Simulation summary

[DFT (PBEsol)] perovskite SrTaNO2 (space group I4/mcm), -1.2% biaxial strain in the (001) plane: calculated VBM–CBM gap = 0.93 eV [experiment: unstrained SrTaNO2 (perovskite, I4/mcm): optical gap = 2.1 eV (powder, from absorption onset wavelength, diffuse reflectance)]
[DFT (LDA)] orthorhombic PtNiSi2 (space group Pmn21, #31), (001) plane strained biaxially by -1.6%: calculated VBM–CBM gap = 0.00 eV
[GW (G0W0@PBEsol)] AlBN2 (space group P3m1), -3% biaxial strain in the (0001) plane: calculated VBM–CBM gap = 4.94 eV
[HSE06@PBE] orthorhombic InAlN2 (space group Pmn21, #31): calculated VBM–CBM gap = 2.17 eV [experiment: Al0.5In0.5N (alloy, wurtzite, P63mc): optical gap = 2.56 eV (film, sputtered on sapphire, degenerate n-type 10^20-10^21 cm-3, Burstein-Moss shifted)]
[hybrid DFT (HSE06)] monoclinic YLuSi2O7 (space group C2, #5): calculated VBM–CBM gap = 6.61 eV
[DFT (PBE)] CdZnO2 (space group R3m), +2% biaxial strain in the (0001) plane (remark: doubtful: the gap is so narrow that the bands may be crossed or inverted): calculated VBM–CBM gap = 0.05 eV
[DFT (PBE)] tetragonal FeCoGa2 (space group P4/mmm, #123), uniaxial strain ∥ [110]: -2.4%: calculated VBM–CBM gap = 0.00 eV
[HSE06@PBE] hexagonal W3MoSe8 (space group P-6m2, #187), (0001) plane strained biaxially by -0.5%: calculated VBM–CBM gap = 1.23 eV
[r2SCAN+D3(BJ)] ScAsSe2Te, two-dimensional (2D) nanosheet: calculated VBM–CBM gap = 0.45 eV
[HSE06@PBE] rhombohedral Li2TaNbO6 (space group R-3, #148), uniaxial strain ∥ [11-20]: +1%: calculated VBM–CBM gap = 4.80 eV
[hybrid DFT (HSE06)] Sc5InN6 (space group C2/m): calculated VBM–CBM gap = 1.53 eV
[DFT (PBEsol)] trigonal TiCo6Ge3Si3 (space group P3m1, #156), biaxially strained by -3% in the (0001) plane, cell otherwise fixed: calculated VBM–CBM gap = 0.00 eV
[DFT (PBE)] Cu3TaAs2I2 (space group Cmm2), at 3 GPa: calculated VBM–CBM gap = 0.25 eV
[DFT (r2SCAN)] Ba2Si3Ge (space group Imm2): calculated VBM–CBM gap = 0.00 eV
[rev-vdW-DF2] trigonal WMo3Se6Te2 (space group P3m1, #156), uniaxial strain ∥ [1-100]: +2%, transverse dimensions constant: calculated VBM–CBM gap = 0.59 eV
[hybrid DFT (HSE06)] orthorhombic Pb2Hg3SeTe4 (space group Imm2, #44): calculated VBM–CBM gap = 0.94 eV